First-principles data

At the DFT-HSE06 level, a Zn_{Mg}⁰ center in MgZn2O3 (P-3m1) (48-atom supercell, referenced to the pure elements) (remark: doubtful: it includes the strain energy of another functional's geometry) shows a defect formation energy of 2.76 eV. At the r2SCAN+SOC level, a Ti_{As}⁰ center in Ti6AuAs2 (P31m) (27-atom supercell, referenced to the pure elements) (remark: doubtful: it includes the strain energy of another functional's geometry) shows a defect formation energy of 3.88 eV. According to DFT-PBEsol, a V_{Sc}⁰ center (14-fold site) in Sc6NiGa2 (P-62m) (27-atom supercell, referenced to the pure elements) has a defect formation energy of 1.88 eV. At the DFT-PBEsol level, a neutral P-on-In antisite (site 1 of 2) in InGaP2 (P-4m2) (32-atom cell, from the pure elements) (remark: doubtful: the cell, or its vacuum, may be too small for this result) shows a defect formation energy of 1.98 eV. At the r2SCAN+rVV10 level, a neutral Cr interstitial in K3CrH6 (Fm-3m) (40-atom cell, from the pure elements) (remark: doubtful: it includes the strain energy of another functional's geometry) shows a defect formation energy of 3.35 eV. According to DFT-PBEsol, a C_{Si}⁰ center (site 2 of 3) in Hf2WSi3C6 (P3m1) (36-atom supercell, referenced to the pure elements) has a defect formation energy of 4.55 eV. At the SevenNet-l3i5 (machine-learned potential) level, a V_{Rh}⁰ center (14-fold site) in YRh4Ga2Al (R-3m) (32-atom supercell, referenced to the pure elements) shows a defect formation energy of 1.47 eV. At the vdW-DF3-opt2 level, a neutral Sr vacancy (11-fold site) in Sr2PdGe2 (C2/m) (30-atom cell, from the pure elements) (remark: doubtful: it includes the strain energy of another functional's geometry) shows a defect formation energy of 3.59 eV. According to DFT (LDA), a V_{Zn}⁰ center (site 3 of 4) in CaMg3Zn8 (Cm) (36-atom supercell, referenced to the pure elements) (remark: doubtful: it includes the strain energy of another functional's geometry) has a defect formation energy of 0.80 eV. According to DFT-PBEsol, a V_{Al}⁰ center (next to 4 Al, 4 Ta and 4 Ti) in Ti2TaAl3 (Cmmm) (36-atom supercell, referenced to the pure elements) (remark: doubtful) has a defect formation energy of 2.95 eV. At the DFT-HSE06 level, a H_{i}⁰ center in ordered Ta0.5Nb0.5C (P-1) (32-atom supercell, referenced to the pure elements) (remark: doubtful: it includes the strain energy of another functional's geometry) shows a defect formation energy of 1.84 eV. According to SG4, a V_{In}⁰ center (site 2 of 4) in In7AsSb6 (I-4m2) (28-atom supercell, referenced to the pure elements) (remark: doubtful: it includes the strain energy of another functional's geometry) has a defect formation energy of 2.52 eV. At the DFT-PBEsol level, a N_{P}⁰ center (next to 4 Al) in Ga3Al2N2P3 (I-4m2) (50-atom supercell, referenced to the pure elements) shows a defect formation energy of -1.39 eV. At the DFT-HSE06 level, a V_{O}⁰ center (site 2 of 3) in Cs4Fe2O5 (C2/c) (44-atom supercell, referenced to the pure elements) (remark: not the ground state; doubtful: it includes the strain energy of another functional's geometry) shows a defect formation energy of 3.34 eV. At the DFT-PBEsol level, a neutral Pd vacancy (next to 12 Pd) in Pd3Ni (P4/mmm) (32-atom cell, Pd-rich) shows a defect formation energy of 1.60 eV. At the r2SCAN+D3(BJ) level, a V_{Zn}⁰ center in ZnInGeN3 (P2_1) (36-atom supercell, referenced to the pure elements) (remark: doubtful: it includes the strain energy of another functional's geometry) shows a defect formation energy of 5.10 eV. According to r2SCAN+SOC, a V_{Mg}⁰ center in ordered Mg0.4Cd0.4Hg0.2Te (C2) (30-atom supercell, referenced to the pure elements) (remark: doubtful: it includes the strain energy of another functional's geometry) has a defect formation energy of 3.75 eV. According to r2SCAN+rVV10, a V_{Pb}⁰ center (next to 1 S, 4 Se and 1 Te) in ordered PbS0.5Se0.25Te0.25 (Pm) (32-atom supercell, referenced to the pure elements) has a defect formation energy of 2.41 eV. According to DFT (LDA), a neutral Sn vacancy in Mg3CdSn2O8 (C2/m) (28-atom cell, from the pure elements) (remark: doubtful: it includes the strain energy of another functional's geometry) has a defect formation energy of 10.68 eV. At the DFT-PBEsol level, a neutral N vacancy (next to 1 Ga and 3 In) in In2Ga2N3As (R3m) (32-atom cell, from the pure elements) shows a defect formation energy of 1.75 eV. At the DFT-r2SCAN level, a V_{Pb}⁰ center (4-fold site) in PtPb3Bi (P4_2/mnm) (40-atom supercell, referenced to the pure elements) (remark: doubtful) shows a defect formation energy of 1.12 eV. According to DFT-r2SCAN, a neutral vanadium antisite on the tungsten site in Zr2V3W (R-3m) (24-atom supercell, referenced to the pure elements) has a defect formation energy of 0.55 eV. According to DFT-PBEsol, a V_{Zr}⁰ center in LiZrRhPb (F-43m) (32-atom supercell, referenced to the pure elements) has a defect formation energy of 2.12 eV. According to r2SCAN+rVV10, a V_{Co}⁰ center in RuCo2Cu (P4/mmm) (32-atom supercell, referenced to the pure elements) has a defect formation energy of 1.99 eV.